Computed values

According to r2SCAN+rVV10 with HSE06 band edges, Fm-3m MgO(100) on F-43m AlSb(110) has a band offset VBM(film) − VBM(substrate) of -3.38 eV and a band offset CBM(film) − CBM(substrate) of 1.76 eV.
According to r2SCAN+rVV10 with HSE06 band edges, ScCl₃(0001) deposited on V₂O₅(001) has a band offset VBM(film) − VBM(substrate) of 0.924 eV and a band offset CBM(film) − CBM(substrate) of 3.24 eV.
According to r2SCAN+rVV10 with HSE06 band edges, Li₂S(110) deposited on BaSrTi₂O₆(110) [perovskite (100)], lattice match 2 has a band offset VBM(film) − VBM(substrate) of 1.57 eV and a band offset CBM(film) − CBM(substrate) of 2.59 eV.
According to r2SCAN+rVV10 with HSE06 band edges, C2/c SrGa4O7(001) on P212121 Ag2SiO3(001) has a band offset VBM(film) − VBM(substrate) of -1.07 eV and a band offset CBM(film) − CBM(substrate) of 1.28 eV.
At the r2SCAN+rVV10 with HSE06 band edges level, Fm-3m Li2Se(110) on P4mm PbTiO3(100) shows a band offset VBM(film) − VBM(substrate) of 1.32 eV and a band offset CBM(film) − CBM(substrate) of 2.14 eV.
At the r2SCAN+rVV10 with HSE06 band edges level, BaF₂(111) deposited on ZnGeN₂(010) shows a band offset VBM(film) − VBM(substrate) of -3.77 eV and a band offset CBM(film) − CBM(substrate) of 1.80 eV.
According to r2SCAN+rVV10 with HSE06 band edges, P-3m1 MgBr2(0001) on I-42d CuAlS2(110) has a band offset VBM(film) − VBM(substrate) of -1.41 eV and a band offset CBM(film) − CBM(substrate) of 0.916 eV.
According to r2SCAN+rVV10 with HSE06 band edges, BaSe(100) deposited on BaMg₂Sb₂(101̄1) has a band offset VBM(film) − VBM(substrate) of -1.64 eV and a band offset CBM(film) − CBM(substrate) of -0.142 eV.
According to r2SCAN+rVV10 with HSE06 band edges, Sb₂Te₃(0001) deposited on KBrO₃(112̄0) has a band offset VBM(film) − VBM(substrate) of 2.41 eV and a band offset CBM(film) − CBM(substrate) of -2.17 eV.
At the r2SCAN+rVV10 with HSE06 band edges level, ZnGa₂O₄(111) deposited on Zn₂SnO₄(011) [spinel (111)], lattice match 2 shows a band offset VBM(film) − VBM(substrate) of 0.633 eV and a band offset CBM(film) − CBM(substrate) of 2.24 eV.
According to r2SCAN+rVV10 with HSE06 band edges, Li₂O(111) deposited on trigonal SiO₂(101̄0) has a band offset VBM(film) − VBM(substrate) of 1.85 eV and a band offset CBM(film) − CBM(substrate) of 0.653 eV.
At the r2SCAN+rVV10 with HSE06 band edges level, Fm-3m BaF2(110) on Pnnm RuSb2(010), fit 2 shows a band offset VBM(film) − VBM(substrate) of -4.66 eV and a band offset CBM(film) − CBM(substrate) of 3.65 eV.
At the r2SCAN+rVV10 with HSE06 band edges level, F-43m BeTe(110) on Fm-3m BaO(100) shows a band offset VBM(film) − VBM(substrate) of -1.03 eV and a band offset CBM(film) − CBM(substrate) of -1.87 eV.
At the r2SCAN+rVV10 with HSE06 band edges level, SrCu₂O₂(100) deposited on SnNb₂O₆(100) shows a band offset VBM(film) − VBM(substrate) of 0.728 eV and a band offset CBM(film) − CBM(substrate) of 1.34 eV.
According to r2SCAN+rVV10 with HSE06 band edges, P63mc AlN(10-10) on P42/mnm MnF2(100) has a band offset VBM(film) − VBM(substrate) of 0.323 eV and a band offset CBM(film) − CBM(substrate) of 1.15 eV.
According to r2SCAN+rVV10 with HSE06 band edges, Fm-3m LiF(100) on Fm-3m CaF2(110), fit 2 has a band offset VBM(film) − VBM(substrate) of -0.0547 eV and a band offset CBM(film) − CBM(substrate) of 2.30 eV.